Computed values

r²SCAN gives Zn$_{2}$CaCs$_{2}$S$_{4}$ in C2/m a mean electron mass of 0.32 m_e.

GGA-PBEsol predicts that D022 TaPd3 in I4/mmm has an elastic constant C13 of 184.5 GPa, an elastic constant C33 of 348.5 GPa, an elastic constant C44 of 128.9 GPa, a Poisson's ratio (Hill average) of 0.317, a longitudinal speed of sound in a polycrystal of 5.182 km/s and a transverse speed of sound in a polycrystal of 2.685 km/s.

GGA-PBEsol gives Al$_{2}$Pu in P6/mmm (remark: not the ground state) an elastic constant C13 of 48.34 GPa, an elastic constant C33 of 63.75 GPa, an elastic constant C44 of 78.66 GPa, a largest spin moment on one atom of 4.767 μB, a Poisson's ratio (Hill average) of 0.184 and a longitudinal speed of sound in a polycrystal of 4.013 km/s.

PET-OMAD-S+D3(BJ) (machine-learned potential) gives C4H4As8 in P21/c (at 4 GPa) a volume of 14.2 Å³/atom.

rSCAN predicts that Sc3GaAl3N7 in R3m (remark: doubtful: it includes the strain energy of another functional's geometry) has an energy of formation of -1.55 eV/atom.

GGA-PBEsol gives ordered Al$_{0.5}$Ga$_{0.5}$Ni$_{3}$ in P4/mmm a net moment of 0.18 μB/atom.

vdW-DF predicts that YCrO3 in Pnma (remark: not the ground state; doubtful: the result may have an error that comes from the set-up or the analysis) has a mean electron mass of 1.95 m_e.

GGA-PBEsol gives CaCoIn in Pnma (remark: without LO-TO splitting) a top optical phonon of 207 cm-1.